DFT results

HSE06 run on Sn4Se3S in Cm (remark: doubtful: it includes the strain energy of another functional's geometry) finished: enthalpy of mixing ΔH_mix from the I4/m end members SnS and SnSe = 3.303 meV per atom